crystal & space group & case & method & calculated E$_g$ [eV] \\
\hline
KBiSSe & R3m, no. 160 & (11$\bar{2}$0) face, slab thickness = 4.2 Å & HSE12s & 2.90 \\
LaRhGe & C2/m, no. 12 & (001) face, slab thickness = 10.4 Å & DFT (PBEsol) & 0.00 \\
Ga2AlBAs4 & R3m & - & DFT (r2SCAN) & 0.38 \\
Co$_2$Cu$_2$Al & R$\bar{3}$m, no. 166 & (10$\bar{1}$1) face, slab thickness = 4.4 Å & hybrid DFT (HSE06) & 0.00 \\